formula  space group  system  theory  remark  result  measured
zinc-blende InP  F-43m  +1% uniaxial strain along [111]  PBE+D3(BJ)  -  hole effective mass (harmonic mean over directions) 0.106 m0; energy relative to the unstrained structure 0.832 meV per atom; uniaxial stress (tension positive) 1.034 GPa  unstrained InP (F-43m): hole mass = 0.64 m_e
TlCl  Pm-3m  -  r2SCAN meta-GGA  -  hole effective mass (harmonic mean over directions) 0.445 m0  hole mass = 0.98 m_e (CsCl structure, along perpendicular, polaron mass, X point)
TiSiO$_4$  P2, monoclinic  biaxially strained by +2.4% in the (001) plane  revTPSS  doubtful  hole effective mass (harmonic mean over directions) 1.978 m0  -
HgBiO$_2$  C2/m, monoclinic  -  PBE+D3  doubtful  hole effective mass (harmonic mean over directions) 2.408 m0  -
spinel MgIn$_2$S$_4$  -  -  DFT (PBEsol)  doubtful  hole effective mass (harmonic mean over directions) 0.724 m0  -
AgThCuS$_3$  Cmcm, orthorhombic  -  r2SCAN+D4+SOC  -  hole effective mass (harmonic mean over directions) 0.956 m0  -
ordered In$_{0.4}$Al$_{0.6}$P$_{0.8}$As$_{0.2}$  R3m, rhombohedral  -  DFT (PBEsol)  -  hole effective mass (harmonic mean over directions) 0.252 m0; arithmetic mean of the Voigt and Reuss shear moduli 38.05 GPa; Young's modulus (Voigt–Reuss–Hill average) 97.66 GPa; elastic modulus C$_{11}$ 133.3 GPa; elastic modulus C$_{12}$ 49.89 GPa  -
In$_3$Ga$_3$S$_2$Se$_4$  Cm, monoclinic  uniaxially strained by -3% along [100], zero transverse strain  rev-vdW-DF2  -  hole effective mass (harmonic mean over directions) 0.138 m0; energy relative to the unstrained structure 2.844 meV per atom; uniaxial stress (tension positive) -1.117 GPa  -